Simulation summary

* bare molybdenum(110), inhibitor layer of benzaldehyde (bound by benzaldehyde → C7H5O* + ½ H2), in-plane cell area 1.54 nm²: optB88-vdW//r2SCAN+rVV10 (remark: r2SCAN+rVV10 missed its lab check on layers' densities and losses) reaction energy per molecule for raising the grafting density from 0 to 0.7 nm⁻² -3.48 eV, reaction energy per molecule for raising the grafting density from 0.7 to 1.3 nm⁻² -3.33 eV, reaction energy per molecule for raising the grafting density from 1.3 to 2 nm⁻² -3.15 eV, reaction energy per molecule for raising the grafting density from 2 to 2.6 nm⁻² -1.78 eV
* pristine TiN(100), ordered monolayer of the alkyne C6H10 (R-C≡CH → RCC* + ½ H2, R = butyl): optB88-vdW on rev-vdW-DF2 geometries (remark: not checked against measurements; a small difference, which magnifies errors) differential reaction energy per molecule from 3.20 to 3.74 molecules/nm² (negative = favorable) -0.8 eV, differential reaction energy per molecule from 3.74 to 4.48 molecules/nm² (negative = favorable) -0.4 eV
* Si(111), with one H on each top Si atom, ordered monolayer of the alkene C12H7F17 (Si-H* + R-CH=CH2 → Si-CH2CH2R*, R = 1H,1H,2H,2H-perfluorodecyl): r2SCAN+rVV10 on rev-vdW-DF2 geometries (remark: not checked against measurements; a small difference, which magnifies errors) differential reaction energy per molecule from 2.23 to 2.61 molecules/nm² (negative = favorable) -1.9 eV, differential reaction energy per molecule from 2.61 to 3.13 molecules/nm² (negative = favorable) -2.7 eV
* (110) face of bare tungsten, ordered monolayer of the alcohol C18H38O (R-OH → RO* + ½ H2, R = octadecyl): r2SCAN+rVV10 on rev-vdW-DF2 geometries (remark: not checked against measurements; a small difference, which magnifies errors) differential reaction energy per molecule from 3.54 to 4.04 molecules/nm² (negative = favorable) -2.4 eV, differential reaction energy per molecule from 4.04 to 4.72 molecules/nm² (negative = favorable) -2.8 eV
* bare cobalt(0001), inhibitor layer of (dimethylamino)trimethylsilane (bound by SiMe3(NMe2) → SiC5H14N* + ½ H2), in-plane cell area 1.47 nm²: r2SCAN+rVV10 (remark: this method missed its lab check on layers' densities and losses) reaction energy per molecule for raising the grafting density from 0 to 0.7 nm⁻² -0.89 eV, reaction energy per molecule for raising the grafting density from 0.7 to 1.4 nm⁻² -0.64 eV, reaction energy per molecule for raising the grafting density from 1.4 to 2 nm⁻² -0.63 eV, reaction energy per molecule for raising the grafting density from 2 to 2.7 nm⁻² 0.36 eV
* (100) face of bare copper, ordered monolayer of the amine C4H11N (R-NH2 → RNH2*, R = butyl): optB88-vdW on rev-vdW-DF2 geometries (remark: not checked against measurements; a small difference, which magnifies errors; at one density or more, not every molecule is bonded to the surface) differential reaction energy per molecule from 3.94 to 4.51 molecules/nm² (negative = favorable) -1.0 eV, differential reaction energy per molecule from 4.51 to 5.26 molecules/nm² (negative = favorable) -0.3 eV
* a-Al<sub>2</sub>O<sub>3</sub> with an OH site density of 7.2 sites/nm², inhibitor layer of isopropanol (bound by iPrOH + OH* → C3H7O* + H2O), in-plane cell area 1.11 nm²: HSE06-D3(BJ)//r2SCAN+rVV10 (remark: r2SCAN+rVV10 missed its lab check on layers' densities and losses; one patch of a glass that a learned potential made; the slab has a lower form) reaction energy per molecule for raising the grafting density from 0 to 0.9 nm⁻² -0.33 eV, reaction energy per molecule for raising the grafting density from 0.9 to 1.8 nm⁻² -0.25 eV, reaction energy per molecule for raising the grafting density from 1.8 to 2.7 nm⁻² -0.29 eV, reaction energy per molecule for raising the grafting density from 2.7 to 3.6 nm⁻² -0.17 eV, reaction energy per molecule for raising the grafting density from 3.6 to 4.5 nm⁻² 0.42 eV
* bare monoclinic WO3(001), ordered monolayer of the alcohol C18H38O (R-OH → RO* + H*, R = octadecyl, H* on a surface anion): rev-vdW-DF2 (remark: not checked against measurements; a small difference, which magnifies errors; at one density or more, protons moved, so the layer isn't quite the equation's product) differential reaction energy per molecule from 1.84 to 3.69 molecules/nm² (negative = favorable) -2.8 eV
* (0001) face of bare ruthenium, ordered monolayer of the thiol C10H5F17S (R-SH → RS* + ½ H2, R = 1H,1H,2H,2H-perfluorodecyl): BEEF-vdW on rev-vdW-DF2 geometries (remark: not checked against measurements; a small difference, which magnifies errors) differential reaction energy per molecule from 2.27 to 2.65 molecules/nm² (negative = favorable) -3.5 eV, differential reaction energy per molecule from 2.65 to 3.17 molecules/nm² (negative = favorable) -1.8 eV
* pristine Cu<sub>2</sub>O(111), ordered monolayer of the phosphonic acid C2H7O3P (R-PO(OH)2 → RPO3H* + H*, R = ethyl, H* on a surface anion): optB88-vdW on rev-vdW-DF2 geometries (remark: not checked against measurements; a non-stoichiometric surface may be more stable; a small difference, which magnifies errors; at one density or more, not every molecule is bonded to the surface; at one density or more, protons moved, so the layer isn't quite the equation's product; at one density or more, includes a rearrangement of the surface) differential reaction energy per molecule from 3.23 to 4.84 molecules/nm² (negative = favorable) -1.9 eV
* (0001)-oriented hexagonal La<sub>2</sub>O<sub>3</sub> with a hydroxyl-terminated surface carrying 10.0 OH sites per nm², inhibitor layer of aniline (bound by aniline + OH* → C6H6N* + H2O), in-plane cell area 1.20 nm²: r2SCAN+rVV10 (remark: this method missed its lab check on layers' densities and losses; sensitive to the site; the full layer is unfavourable at 200 °C and 100 Pa; the slab has a lower form) reaction energy per molecule for raising the grafting density from 2.5 to 3.3 nm⁻² 0.69 eV, reaction energy per molecule for raising the grafting density from 3.3 to 4.2 nm⁻² 1.17 eV
* amorphous Si3N4 with 4.3 F and 4.3 NH per nm², inhibitor layer of butanethiol (bound by BuSH → C4H9S* + H*, opening a bond of the surface), 1.16 nm² cell: ωB97M-V//r2SCAN+rVV10 (remark: r2SCAN+rVV10 missed its lab check on layers' densities and losses; one patch of a glass that a learned potential made; sensitive to the site; the slab has a lower form; this layer may not form) reaction energy per molecule for raising the grafting density from 0 to 0.9 nm⁻² -1.66 eV, reaction energy per molecule for raising the grafting density from 0.9 to 1.7 nm⁻² -1.12 eV, reaction energy per molecule for raising the grafting density from 1.7 to 2.6 nm⁻² -0.31 eV
* (110) face of bare tantalum, ordered monolayer of the phosphonic acid C12H27O3P (R-PO(OH)2 → RPO3H* + ½ H2, R = dodecyl): rev-vdW-DF2 (remark: not checked against measurements; a small difference, which magnifies errors) differential reaction energy per molecule from 3.72 to 4.35 molecules/nm² (negative = favorable) -5.1 eV, differential reaction energy per molecule from 4.35 to 5.21 molecules/nm² (negative = favorable) -3.0 eV
* clean C54-TiSi<sub>2</sub>(001) surface, inhibitor layer of ethanol (bound by EtOH → C2H5O* + H*), in-plane cell area 1.57 nm²: RPBE//r2SCAN+rVV10 (remark: r2SCAN+rVV10 missed its lab check on layers' densities and losses; the slab has a lower form) reaction energy per molecule for raising the grafting density from 3.8 to 4.5 nm⁻² -0.30 eV, reaction energy per molecule for raising the grafting density from 4.5 to 5.1 nm⁻² 0.19 eV, reaction energy per molecule for raising the grafting density from 5.1 to 5.7 nm⁻² 0.92 eV
* model SiOCH: methylated a-SiO<sub>2</sub>, 2.8 Si-CH<sub>3</sub> nm⁻², 1.4 OH nm⁻², inhibitor layer of methanesulfonic acid (bound by MeSO3H + OH* → CH3SO3* + H2O), in-plane cell area 1.45 nm²: rev-vdW-DF2//r2SCAN+rVV10 (remark: r2SCAN+rVV10 missed its lab check on layers' densities and losses; another form might fill its gaps; one patch of a glass that a learned potential made; the slab may have a lower form) reaction energy per molecule for raising the grafting density from 0 to 0.7 nm⁻² -0.20 eV, reaction energy per molecule for raising the grafting density from 0.7 to 1.4 nm⁻² 0.88 eV
* a-Ta<sub>2</sub>O<sub>5</sub> with an OH site density of 4.7 sites/nm², inhibitor layer of aniline (bound by aniline + OH* → C6H6N* + H2O), in-plane cell area 1.27 nm²: ωB97M-V//r2SCAN+rVV10 (remark: r2SCAN+rVV10 missed its lab check on layers' densities and losses; one patch of a glass that a learned potential made; the slab has a lower form) reaction energy per molecule for raising the grafting density from 0 to 0.8 nm⁻² -0.01 eV, reaction energy per molecule for raising the grafting density from 0.8 to 1.6 nm⁻² 0.01 eV, reaction energy per molecule for raising the grafting density from 1.6 to 2.4 nm⁻² 0.06 eV, reaction energy per molecule for raising the grafting density from 2.4 to 3.1 nm⁻² -0.03 eV